First-principles data

Formula & Space group & Case & Theory & Remark & Result & lab value \\
\hline
Pt2In & P63/mmc & -1% biaxial strain in the (0001) plane & WC & - & calculated band gap 0.00 eV & - \\
YInCu2O2Se2 & No. 99 & - & SCAN+rVV10 & - & density of states within about 0.2 eV of the Fermi level 0.197 states/eV per atom & - \\
AgSbTe2 & Cmmm & - & DFT (PBEsol) & - & lattice constant a 5.975 Å; lattice constant b 8.369 Å; lattice constant c 4.271 Å; density 7.539 g/cm³; mean distance to the nearest neighbour 2.934 Å; shortest distance from Ag to another atom 2.917 Å & AgSbTe2 (Fm-3m): density 7.12 g/cm³ (X-ray density) \\
Hf5Pt4Au & No. 123 & - & DFT (PBEsol) & without LO-TO splitting & top optical phonon 152 cm-1 & - \\
Mg2BeHg9S6Te6 & No. 8 & - & MS-B86bl & doubtful: it includes the strain energy of another functional's geometry & energy of formation -0.29 eV/atom & - \\
hafnium disulphide & No. 166 & - & vdW-DF3-opt1 & - & calculated band gap 0.98 eV & HfS2 (P-3m1): band gap 1.9 eV \\
ordered AlP0.8Sb0.2 & No. 160 & - & WC & - & calculated band gap 0.00 eV & - \\
CaGeTe2 & P4/mmm & - & DFT (PBEsol) & - & elastic constant C44 14.89 GPa; Poisson's ratio (Hill average) 0.250; longitudinal speed of sound in a polycrystal 3.977 km/s; transverse speed of sound in a polycrystal 2.295 km/s; elastic Debye temperature 247.5 K & - \\